Crystal  Symmetry  System  Theory  Remark  Result
NiLi$_{2}$O$_{3}$  #12  -  DFT (r2SCAN)  -  density 4.23 g/cm³; energy above competing phases -70 meV/atom; cohesive energy 4.38 eV/atom
PdTi$_{53}$C$_{27}$N$_{27}$  #1  -  DFT (r2SCAN)  -  density 5.23 g/cm³; energy above competing phases 46 meV/atom; cohesive energy 6.88 eV/atom; states at Fermi level 0.31 per eV per atom
Al$_{2}$Au$_{2}$TeSe$_{3}$  #5  -  r2SCAN+rVV10  -  net magnetic moment 0.00 μB per atom
LuYO$_{4}$  #8  -  hybrid DFT (HSE06)  -  net magnetic moment 0.00 μB per atom
zinc-blende MgTe  -  Cl in an interstitial position (Cl$_{\mathrm{i}}$)  the study of a defect (r2SCAN+rVV10, against HSE06's band edges, with one trapped carrier's self-interaction removed)  -  defect's formation energy in mid-gap, under the growth that favours it 1.19 eV; interstitial's formation energy in mid-gap, from its element -1.17 eV
Mo$_{8}$BeCa$_{7}$O$_{32}$  #1  -  DFT (r2SCAN)  -  shear modulus 37 GPa; Young's modulus 95 GPa
V$_{3}$SiN(130)  #63  -  r2SCAN+rVV10  -  surface energy 1.90 J/m²
Hf15SnO32  P1  -  hybrid DFT (HSE06)  -  calculated band gap 5.31 eV
BaAg2F4  I41/a  -  DFT (r2SCAN)  -  density 5.79 g/cm³; energy above competing phases 46 meV/atom; cohesive energy 4.02 eV/atom
Fe5Ni2  C2/m  -  DFT (r2SCAN)  57% if the elements aren't told apart  share of the equilibrium shape on its main form of face 19 %
Sr3AlO4F  I4/mcm  -  an estimate of Ce³⁺'s light (r2SCAN+U ΔSCF and a learned potential's force constants, scaled to measurement)  -  estimated energy of Ce³⁺'s 5d-4f emission 3.19 eV
As$_{3}$Te$_{4}$(0001)  #166  -  r2SCAN+rVV10  -  surface energy 0.21 J/m²
Al$_{2}$Zn$_{5}$S$_{8}$  #5  -  DFT (r2SCAN)  -  density 3.50 g/cm³; energy above competing phases 22 meV/atom; cohesive energy 3.61 eV/atom
CuZn2GaTe4  I-42m  -  HSEsol  -  calculated least direct gap 1.74 eV; calculated band gap with spin-orbit coupling 1.48 eV; density 5.89 g/cm³; energy above competing phases 3 meV/atom
AgAsO$_{2}$  #61  -  hybrid DFT (HSE06)  -  calculated least direct gap 3.35 eV; calculated band gap with spin-orbit coupling 3.32 eV; density 4.70 g/cm³; energy above competing phases 79 meV/atom
NiZnO$_{2}$  #166  -  r2SCAN+U  -  density 6.86 g/cm³; energy above competing phases 61 meV/atom
RhNi$_{4}$La  #65  -  DFT (r2SCAN)  -  bulk modulus 153 GPa
SnCdNa$_{2}$S$_{4}$(301)  #82  -  DFT (r2SCAN)  -  surface energy 0.44 J/m²
AlZn$_{2}$Nb(111)  #123  -  DFT (r2SCAN)  -  work function 4.58 eV
Pb$_{2}$Pt  #140  -  r2SCAN+rVV10  -  share of the equilibrium shape on {001} 0.0 %
3R-AlCuO$_{2}$  -  neutral missing O atom (v$_{\mathrm{O}}$)  DFT (r2SCAN)  -  change of the net moment by a vacancy 0.00 μB
SnSr$_{4}$O$_{6}$  #167  -  the study of doping limits (r2SCAN, against HSE06's band edges)  -  n-type doping limit below the conduction-band bottom 1.10 eV; p-type doping limit above the valence-band top 1.26 eV
Hf$_{3}$ScN$_{4}$  #221  O in an interstitial position (O$_{\mathrm{i}}$)  DFT-PBEsol  -  volume that one added O atom takes up 11.4 Å³; change of the cell's net moment with one O atom added 0.00 μB
Hf$_{4}$ScN$_{5}$  #166  -  DFT-PBEsol  -  formation energy -1.95 eV per atom